DFT results

crystal	space group	case	functional	remark	result
monoclinic ordered Mg0.5Cd0.5Te0.75Se0.25	C2, No. 5	cobalt-on-magnesium substitution	r2SCAN+rVV10 with HSE06 band edges	-	emission FWHM at 300 K for hole capture in charge state -1 0.24 eV
tetragonal CuLaOSe	P4/nmm, No. 129	zirconium-on-lanthanum substitution	r2SCAN with HSE06 band edges	further charges may be stable	emission FWHM at 300 K for hole capture in charge state 0 0.40 eV
monoclinic Pt2S6Sn	C2/m, No. 12	antimony-on-tin substitution	r2SCAN+rVV10 with HSE06 band edges	-	emission FWHM at 300 K for hole capture in charge state 0 0.26 eV
tetragonal AgBaFTe	P4/nmm, No. 129	dysprosium-on-silver substitution	r2SCAN+rVV10 with HSE06 band edges	-	emission FWHM at 300 K for hole capture in charge state +1 0.40 eV
CaMg3SiN4	I41/a	O on N's site, site 16f at 0.09 0.42 0.18	r2SCAN with HSE06 band edges	-	emission FWHM at 300 K for hole capture in charge state 0 0.68 eV
orthorhombic S2Sc2Se	Immm, No. 71	zirconium-on-scandium substitution	r2SCAN with HSE06 band edges	-	emission FWHM at 300 K for hole capture in charge state 0 0.27 eV
tetragonal O2Zr	P42/nmc, No. 137	rhodium-on-zirconium substitution	HSE06	further charges may be stable	photoluminescence linewidth at 300 K for recombination of a conduction-band electron with the defect in charge state 0 0.66 eV
R-Nb2O5	-	molybdenum-on-niobium substitution	HSE06	-	emission FWHM at 300 K for hole capture in charge state 0 0.77 eV
monoclinic HfO2	P21/c, No. 14	silicon-on-hafnium substitution	r2SCAN with HSE06 band edges	-	emission FWHM at 300 K for hole capture in charge state -1 0.83 eV
monoclinic Cu2S2Se2SiZn	C2, No. 5	cobalt-on-zinc substitution	r2SCAN with HSE06 band edges	further charges may be stable	emission FWHM at 300 K for hole capture in charge state -1 0.24 eV
cubic ordered Ga0.25Al0.75As	P-43m, No. 215	arsenic-site vacancy	r2SCAN with HSE06 band edges	further charges may be stable	emission FWHM at 300 K for hole capture in charge state -1 0.35 eV
trigonal CdMg2O3	P-3m1, No. 164	magnesium-site vacancy	r2SCAN with HSE06 band edges	-	photoluminescence linewidth at 300 K for recombination of a conduction-band electron with the defect in charge state -1 0.67 eV